First-principles data

Task: estimate the r²SCAN result for an O atom (bonded to 3 In and 1 Zn; 3.82 Å from the defect) at an O vacancy holding one H (charge +1; as H on metal; the missing O was bonded to 1 In, 1 Ga and 2 Zn; nearest metals In at 1.9 Å, Zn at 2.0 Å, Zn at 2.1 Å, Ga at 2.2 Å and Ga at 3.6 Å) in amorphous mixed oxide of indium, gallium and zinc in the atomic proportions 2:1:1 (remark: not checked against measurements; a learned potential made the glass; without the cell's charged background, about 0.2 eV higher per unit of positive charge; with the core hole its sign may differ).
Answer: initial-state chemical shift of the O 1s binding energy from its mean in the defect-free film 0.24 eV and initial-state contribution to the O 1s binding energy shift, referenced to the same atom with no defect present 0.49 eV

Task: estimate the PBEsol ΔSCF on r2SCAN+rVV10 geometries result for a surface O atom (bonded to H and Si, and to Sn of the adsorbate; 0.1 Å above the adsorbate-free surface's top heavy atom) beside intact adsorbed Sn(OMe)4 on α-cristobalite SiO2 (101) with silanol number αOH = 4.9 nm⁻² (single silanols) (θ = 0.61 nm⁻²) (remark: its lab check passed, but had no case like this).
Answer: O 1s XPS binding energy referred to the vacuum level of the surface before adsorption and calibrated to a single measured peak 539.37 eV and O 1s core-level shift with respect to the substrate line 1.43 eV

Task: estimate the LAK on r2SCAN geometries result for a Ga atom (bonded to 4 O; 3.20 Å from the defect) at interstitial H (charge -1; as H on metal; nearest metals Ga at 1.5 Å, In at 3.0 Å, In at 3.0 Å, Ga at 3.1 Å and Ga at 3.2 Å) in amorphous ternary oxide containing indium and gallium in a mole ratio of 1 to 2 (remark: such values missed their lab check; a learned potential made the glass; usually not the lowest form at this charge).
Answer: C_Q (e²qQ/h) of ⁷¹Ga 15.3 MHz

Q: What does HSE06-D3(BJ)//r2SCAN+rVV10 give for the etch step *Hf + *NH2 + HF(g) → *Hf-F + NH3(g) (HF turning NH2 into NH3) on monoclinic HfO2(001) after amination, with 3.8 bridging NH2 and 3.8 bridging OH per nm² (1.06 nm² supercell) (remark: not checked against measurements; a better way to the gas may need less; no saddle was found; the barrier from the intact adsorbed state is unknown; the surface is metastable, as it has a lower form)?
A: The overall energy barrier, desorption included (largest energy rise from any state to any later state) is 1.17 eV.

Task: estimate the RPBE result for the fcc Ir(111) / CsCl-type NiAl(110) junction (listed from the bottom up, matched at 13:7 surface cells, strained by up to 1.4%, close-packed rows parallel) (remark: the same calculation in r2SCAN missed its lab check; an idealized interface).
Answer: work of adhesion of NiAl on Ir 3.54 J m-2

Task: estimate the r²SCAN result for an O atom (bonded to 2 In and 1 Ga; 3.43 Å from the defect) at an O vacancy (charge +2; the missing O was bonded to 4 In; nearest metals In at 2.1 Å, In at 2.2 Å, In at 2.5 Å, In at 2.7 Å and Ga at 3.7 Å) in amorphous In-Ga oxide (In:Ga = 1:1) (remark: such values missed their lab check; a learned potential made the glass).
Answer: ¹⁷O NMR quadrupolar coupling parameter C_Q 4.79 MHz and EFG asymmetry parameter η 0.41

Task: estimate the HSE06 result for a H atom occupying an O lattice site in monoclinic ZrO2 (P21/c, no. 14) (4e site, 3 Zr + 1 O neighbors, mean distance 2.21 Å) (remark: a charge may not be stable; this method missed its lab check on levels).
Answer: E_ZPL (hole capture, initial charge 0) 4.91 eV, relaxation energy E_rel (hole capture, initial charge 0) 0.89 eV, mean phonon energy Eph for capture of a hole by the 0 charge state 69 meV, HR factor S, lower limit (h⁺ capture, charge state 0) 12.9, classical NMP hole-capture barrier (initial charge state 0) 4.54 eV and PL band maximum ħω_max for radiative capture of a VBM hole in charge state 0 4.02 eV

Task: estimate the LDA on r2SCAN+rVV10 geometries result for a free-standing (110) film of 4 cation layers cut from rutile (P42/mnm) TiO2 (bare) (remark: not checked against measurements; these methods wrongly put other TiO2 phases below rutile).
Answer: relative energy E_rel (bulk P42/mnm rutile = 0) 230.0 meV per cation

Q: What does HSE06 give for an Al monovacancy in AlN (aluminum nitride) (most stable geometry for each charge state) (remark: not checked against measurements)?
A: The relaxation volume in charge state -1 with the Fermi level at the valence band maximum is 4.0 Å3, the defect relaxation volume in charge state -1 at EF = E_CBM is -3.0 Å3, the linear strain dependence of the formation energy under in-plane biaxial tension on (001), defect charge -1, Fermi level pinned at the valence band edge is -218 meV/%, the dE_f/dε for uniaxial stress ∥ [100] (ε > 0 in tension, q = -1, EF = E_VBM, min. over orientations) is -100 meV/% and the maximum strain derivative of the defect formation energy over orientations, uniaxial tension along [100], charge state -1, Fermi level at the VBM is -66 meV/%.

Task: estimate the PBEsol (partly with r2SCAN force constants) + T-matrix and Boltzmann transport result for Ti on Ga's site in ZnInGaO4 (R3m) (ordered model, charge +1, no free-carrier scattering, 1e20 defects/cm³, averaged over directions) (remark: the same calculation in r2SCAN missed its lab check on dopants that give free carriers; the defect's scattering is probably a little low; the real, disordered material conducts heat much less well).
Answer: phonon thermal conductivity at 300 K with defect-induced force-constant changes but no mass difference 22.6 W/(m K)

Q: What does HSE06 (relaxed in HSE06) give for O-site vacancy in amorphous quaternary In–Ga–Zn–O, In:Ga:Zn = 3:1:2 (168-atom cell, configuration 4) (remark: a learned potential made the glass; not checked against measurements; corrected for the glass's own relaxation)?
A: The long-range migration barrier from the lowest-energy site, charge state +2 is 1.75 eV.

Task: estimate the PBE0-D3(BJ)/SMD//B3LYP-D4 result for aqueous-phase silicon–oxygen bond cleavage by HF in hydrogen silsesquioxane modeled as the SiH3–OSiH3 cluster (3 added explicit waters, c(etchant) = 1 mol/L, along the associative path) (remark: this method missed its lab check; in ωB97M-V/SMD it lies below a neighboring minimum, so is no barrier from that side).
Answer: Gibbs free energy of the first transition state (Si-F bond formation and 2 H transfers) relative to the separated reactants at 25 °C 47.6 kJ mol⁻¹ and free energy of the second transition state (2 hydrogen transfers) with respect to the isolated reactants at 25 °C 44.9 kJ mol⁻¹

Q: What does r²SCAN give for Sn-doped 3C-SiC (F-43m, 4.5×10²⁰ cm⁻³, 0.926% of C sites substituted) (neutral dopants in a periodic supercell, undoped r2SCAN lattice parameters, without SOC) (remark: not checked against measurements)?
A: The impurity scattering potential for electrons (rms matrix element times cell volume) at q = 1.44 Å⁻¹ and 0.00 eV from the conduction band edge is 91 eV Å³.

Task: estimate the optB88-vdW//rev-vdW-DF2 result for IrO(chd) adsorbed on Ir(111) (chd: 1,3-cyclohexadiene) (remark: the same calculation in rev-vdW-DF2 missed its lab check).
Answer: E_f (vs. Ir(s), CH4(g), H2O(g), H2(g)) 5.91 eV

Task: estimate the HSE06 ΔSCF on r2SCAN geometries result for an O atom (of a hydroxyl; neighbours Zn at 1.98 Å (which has 4 O), In at 2.19 Å (5 O), In at 2.53 Å (6 O); H at 0.970 Å; 0.97 Å from the defect) at interstitial H (charge +1; as a hydroxyl; nearest metals Zn at 2.3 Å, In at 2.6 Å, In at 2.8 Å, Ga at 2.8 Å and Zn at 3.3 Å) in amorphous mixed oxide of indium, gallium and zinc in the atomic proportions 1:1:2 (remark: a learned potential made the glass; without the cell's charged background, about 0.2 eV higher per unit of positive charge).
Answer: O 1s binding energy relative to the average for oxygen in the defect-free film 1.95 eV

Q: What does CCSD(T)//ωB97X-D3(BJ) give for the gas-phase dissociation WO(NMe2) → W(NMe2) + O (remark: not checked against measurements)?
A: The D_0 is 7.28 eV.

Q: What does r2SCAN molecular dynamics give for a recoiling Al atom in Al2O3 (corundum structure, bonded to 6 O, 190-atom cell at 0 K, kicked about 3° off the line of one of its bonds, towards that neighbour, 3° from pointing at a bonded neighbour, 115° from the c axis, on a line that passes 0.1 Å from the O atom 1.9 Å ahead) (remark: not checked against measurements)?
A: The stored energy of the relaxed damage for a recoil energy of 39.1 eV is 11.47 eV and the stored energy of the relaxed damage for a recoil energy of 42.8 eV is 11.45 eV.

Q: What does rev-vdW-DF2//r2SCAN+rVV10 give for TaCl5 adsorbed on a full inhibitor layer of butanethiol (bound by BuSH → C4H9S* + ½ H2; 5.9 per nm²), less one molecule per cell, on clean (110) surface of molybdenum (surface cell area 1.54 nm²) (remark: not checked against measurements; its electronic state is in doubt; the adsorbed precursor is ionized, so this holds only at about one per cell)?
A: The molecular E_ads, negative for exothermic adsorption is -0.63 eV.

Q: What does r²SCAN give for an O atom (bonded to 4 In; 3.63 Å from the defect) at an O vacancy holding one H (charge -1; as H on metal; the missing O was bonded to 3 In and 1 Zn; nearest metals Zn at 1.8 Å, In at 1.8 Å, In at 2.2 Å, Zn at 2.9 Å and In at 3.2 Å) in amorphous ternary oxide containing indium and zinc in a mole ratio of 2 to 1 (remark: such values missed their lab check; a learned potential made the glass; it may ionize in a larger cell; metals trap two of the electrons, and in HSE06 such forms are almost never as stable as charge +1)?
A: The ¹⁷O NMR quadrupolar coupling parameter C_Q is -1.35 MHz and the EFG asymmetry parameter η is 0.83.

Task: estimate the PBEsol ΔSCF on HSE06 geometries result for the mean line of the regular O atoms inside the amorphous SiO2 in a stack of SiO2 on the polar faces of Al0.25Ga0.75N (remark: one small model of the interface).
Answer: O 1s binding energy relative to the Al0.25Ga0.75N VBM, calibrated to one measured peak 530.38 eV

Task: estimate the r2SCAN+rVV10 result for rutile TiO2 ((101) film clamped to the lattice of RuO2, space group P21/c) (remark: not checked against measurements).
Answer: calculated bandgap energy 2.25 eV

Q: What does PBE0-D3(BJ) give for gaseous [BEt3]2?
A: The dipole moment is 0.01 D, the orbital energy of the HOMO is -7.90 eV, the calculated E_gap (HOMO-LUMO) is 7.64 eV, the zero-point vibrational energy is 1049.4 kJ mol⁻¹, the S°(298 K) is 641 J/(mol K) and the harmonic frequency of the strongest IR band is 3110 cm^-1.

Q: What does r2SCAN+rVV10 give for Si(OEt)4 adsorbed on bare Rh(111) (molecular adsorption, coverage 1.01 nm⁻²)?
A: The shortest O_ads–Rh_surf bond distance is 2.34 Å, the largest Δd(C-O) on adsorption is 0.026 Å and the largest Δd(Si-O) on adsorption is 0.012 Å.

Task: estimate the r2SCAN-D4//PBE0-D3(BJ) result for the gas-phase reaction In(acac) → In + acac (acac: acetylacetonato) (remark: not checked against measurements; spin-orbit coupling is treated only roughly).
Answer: bond dissociation enthalpy at 298 K 374.9 kJ mol⁻¹

Q: What does HSE06 give for a Zn atom occupying a Si lattice site in sinoite (Si2N2O) (charge -1, spin 1/2, about C1 symmetry, nucleus: N with 2 Si at 1.73 Å and 1 Zn at 2.03 Å, with the most spin)?
A: The atomic p spin population ρp (PAW sphere) is 0.505 electrons.

Task: estimate the PBEsol on r2SCAN geometries result for Ni diffusion via vacancies in ZrN (zirconium nitride) (Fm-3m, no. 225) (substitutional on the N site, paired with V_N) (remark: not checked against measurements; activation energies built on it missed their lab check).
Answer: 3D migration barrier 3.05 eV and peak energy of the highest impurity–vacancy exchange step, measured from the most strongly bound impurity–vacancy pair 2.55 eV

Task: estimate the r2SCAN with spin–orbit coupling + Boltzmann transport with a constant relaxation time result for Rh6Sn5B2 (rhodium tin boride) (P-62m, no. 189) (r²SCAN geometry) (remark: the same calculation in r2SCAN missed its lab check on Hall coefficients for a constant mean free path).
Answer: ordinary low-field Hall coefficient RH for B ∥ a at 295 K (negative for electrons) 3.47 ×10⁻¹⁰ m³/C, normal Hall coefficient at 295 K in a weak magnetic field parallel to c (negative for n-type conduction) -1.08 ×10⁻¹⁰ m³/C and low-field ordinary Hall constant at 295 K, averaged over field directions (positive if hole-like) 1.95 ×10⁻¹⁰ m³/C

Task: estimate the DD-PBE0 result for N_O in amorphous In-Ga-Zn-O (In:Ga:Zn = 10:1:1) (O site originally coordinated by Ga (1.86 Å) and three In (2.18, 2.24 and 2.28 Å)) (remark: a learned potential made the glass; not checked against measurements, and a related check on crystals missed; one site in one model).
Answer: V_O filling energy per ½N2 (charge 0 vacant, -1 occupied, εF at the CBM, negative if energy is released) -0.27 eV and V_O filling energy per ½N2 (charge +2 vacant, -1 occupied, εF at the CBM, negative if energy is released) -0.49 eV

Task: estimate the r2SCAN+rVV10 result for the etch step (*C)3SiH + HF(g) → (*C)3SiF + H2(g) (HF replacing H) on (0001) face of 4H-SiC with one hydrogen atom bonded to every surface silicon atom (cell area 0.98 nm²) (remark: on the hexagonally stacked one of this polytype's two terraces).
Answer: ΔE_ZPE, adsorbed reactant to TS -0.06 eV, zero-point vibrational energy (ZPVE) contribution to the transition state energy relative to isolated reactants -0.04 eV, ΔZPE for reactant adsorption 0.03 eV and zero-point contribution to ΔE_rxn from separated reactants to separated products -0.13 eV

Q: What does ωB97M-V/C-PCM//B3LYP-D4 give for the aqueous Si-Si bond oxidation reaction Si(SiH3)2(OH)-SiH3 + Cl2 (cluster model of silicon) (microsolvated by 3 additional waters, 1 mol/L etchant, concerted oxidation) (remark: this method missed its lab check)?
A: The Gibbs free energy of association of the separated reactants into the reactant complex at 25 °C is 18.1 kJ mol⁻¹, the Gibbs energy of the transition state relative to the separated reactants (2 Si-Cl bonds form, Si-Si breaks and Cl-Cl breaks, 25 °C) is 77.3 kJ/mol and the G_rel of the product complex (25 °C, reference: infinitely separated reactants) is -381.4 kJ mol⁻¹.

Task: estimate the optB88-vdW//rev-vdW-DF2 result for the reaction Ti(CH3NCH2)(N(CH3)2)* → Ti(N(CH3)2)* + CH3NCH2* on Si-terminated C49-TiSi2(021) (axes a < c < b) (remark: this method puts whole depositions too far uphill).
Answer: reaction energy for separately adsorbed reactants and products 0.09 eV

Task: estimate the ωB97M-V/SMD//B3LYP-D4 with 12 explicit outer waters result for [Pd(NH3)3(H2O)]²⁺ in aqueous solution (S = 0 state in square-planar geometry).
Answer: net IAO charge on the outer-sphere waters 0.33 e